crystal  symmetry  system  theory  remark  result  observed
cadmium thioaluminate  R3̄m  -  HSE06+D3(BJ)  -  formation energy -1.11 eV per atom  -
half-Heusler TiPtGe  F4̄3m  +1.6% biaxial strain in the (001) plane, other dimensions held  RS-DDH  -  calculated E_g^dir 2.068 eV  -
BaNi₂Pb₂O₇  I4/mmm  -  r²SCAN  not the ground state  density of states within about 0.4 eV of the Fermi energy 0.190 states/eV per atom; DOS spin polarization near E_F 34.55 %; largest on-site spin moment 1.693 μB  -
FrInO₂  I4̄2d  +1% uniaxial strain along [100]  PBEsol  -  volume 21.3 A^3/atom  -
CaTlSCl  R3m  -  r2SCAN+rVV10  without LO-TO splitting  highest Γ-point phonon frequency 264 cm^-1  -
orthorhombic tridymite (SiO2)  C2221  +1.6% uniaxial strain along [100], other dimensions held  M06-SX  -  calculated E_gap 7.87 eV  unstrained SiO2 (amorphous, fused silica): band gap = 9.0 eV (298 K)
oxygen  Cmcm  at 6 GPa  HSE06+D3  without LO-TO splitting  highest Γ-point phonon frequency 1742 cm^-1  -
TaMoRhPt  Pmmm  -  HSE06  -  formation energy -0.58 eV per atom  -